Ta<sub>3</sub>ZnC<sub>2</sub> (P6<sub>3</sub>/mmc) by r2SCAN → lightness in the CIE L*a*b* color space 80, CIE 1976 a* coordinate -2, b* value 7, CIELAB chroma C* 7